Simulation summary

formula & symmetry & theory & result \\
\hline
PtK2SeS & Imm2 & HSE06 & theoretical smallest direct gap 2.85 eV; theoretical band gap in the presence of spin-orbit coupling 2.15 eV; theoretical spin-orbit-corrected direct band-gap energy 2.69 eV \\
InSc4C2As & P-6m2 & r²SCAN & real permittivity ε′ at 633 nm 0.92; imaginary dielectric function ε_2(633 nm) 14 \\
NbIr2Si & Cmcm & r²SCAN & atomic volume 14.8 A^3/atom \\
Ni3SrGe2 & C2/m & r²SCAN & reflectivity at 450 nm 42 %; reflectivity at 550 nm 50 %; reflectivity at 633 nm 57 %; reflectivity at 650 nm 58 % \\
TiCr2Li3O6 & P-1 & r2SCAN+U & electric field gradient (EFG) V_zz at chromium nuclei 0.29 ×10²¹ V/m²; Cr-site field-gradient asymmetry parameter 0.61; Cr quadrupolar coupling constant C_Q (absolute value) 1.07 MHz; highest Cr NQR frequency 0.566 MHz; electric field gradient (EFG) V_zz at titanium nuclei 5.68 ×10²¹ V/m²; Ti-site field-gradient asymmetry parameter 0.35 \\
NbV5Mo4 & P4/mmm & r²SCAN & Im ε_inter at ħω = 0.5 eV 102; Im ε_inter at ħω = 0.75 eV 44; Im ε_inter at ħω = 1 eV 31; Im ε_inter at ħω = 1.25 eV 28; Im ε_inter at ħω = 1.5 eV 28; Im ε_inter at ħω = 2 eV 28 \\
SnErKBr6 & P312 & r2SCAN+rVV10 & effective mass of conduction electrons within the a–b plane 1.7 m₀; electron mass parallel to the c-axis 2.1 m₀ \\
Al2Zn3Sr3 & Cmcm & r²SCAN & reflectivity at 450 nm 54 %; reflectivity at 550 nm 57 %; reflectivity at 633 nm 60 %; reflectivity at 650 nm 60 % \\
SnFe3Zr2 & P63/mmc & r2SCAN+SOC & spin part of the magnetisation 0.56 T \\
AuCoTi3 & Cmcm & r²SCAN & second-order elastic constant C11 202 GPa; second-order elastic constant C12 116 GPa; second-order elastic constant C13 94.6 GPa; second-order elastic constant C22 187 GPa; second-order elastic constant C23 121 GPa; second-order elastic constant C33 182 GPa \\
SnZrO4 & Cmmm & r²SCAN & 2p orbital population per O atom (occupied states) 5.0; centre of gravity of the occupied O 2p states with respect to the top of the valence band -2.30 eV \\
Ga4CuPd2Sr & R-3m & r²SCAN & real permittivity ε′ at 633 nm -7.4; imaginary dielectric function ε_2(633 nm) 16 \\
Ti2K2Se5 & C2/c & r2SCAN+rVV10 shifted to the HSE06 gap & RI at 589 nm (close to the ab-plane normal) 3.47; real part of the refractive index for E ∥ b at 589 nm 3.56; refractive index at 589 nm for light polarized at 8° to a 4.78 \\
Sr3Ag4Al2 & C2/m & r²SCAN & perceptual lightness L* 84; redness (a*) -4; CIELAB yellow-blue coordinate b* 1; C* value in CIELAB color space 4 \\
Sn2Al3ZnY3 & P-62m & r²SCAN & reflectivity at 450 nm 56 %; reflectivity at 550 nm 57 %; reflectivity at 633 nm 58 %; reflectivity at 650 nm 58 % \\
Sr2FrIO6 & R3 & r²SCAN & conduction-band effective mass 0.58 m₀ \\